Calculated properties

According to r²SCAN, Ge1 Se4 Sr2 in Ama2, orthorhombic has a shear modulus of elasticity of 16 GPa and an elastic modulus of 41 GPa.
At the r²SCAN+U level, Fe1 O4 Pt1 in I41md, tetragonal shows a shear modulus of elasticity of 75 GPa and an elastic modulus of 202 GPa.
According to r²SCAN, Y2GeS in R-3m has a shear modulus of elasticity of 48 GPa and an elastic modulus of 118 GPa.
According to r²SCAN+U, Mn1 O3 Zr1 in R-3, rhombohedral has a shear modulus of elasticity of 56 GPa and an elastic modulus of 150 GPa.
At the r²SCAN level, Fe1 Pa1 Sc2 in Pnma, orthorhombic shows a shear modulus of elasticity of 39 GPa and an elastic modulus of 98 GPa.
At the r²SCAN level, Ba3 Cd5 in P63/mmc, hexagonal shows a shear modulus of elasticity of 9 GPa and an elastic modulus of 25 GPa.
According to r²SCAN, Bi3 Lu1 O6 in R-3, rhombohedral has a shear modulus of elasticity of 33 GPa and an elastic modulus of 84 GPa.
At the r²SCAN level, ε-TaN in P-62m, hexagonal shows a shear modulus of elasticity of 199 GPa and an elastic modulus of 497 GPa. In the lab, TaN (P-62m) shows a Young's modulus of 575.65 GPa (ε, 293 K).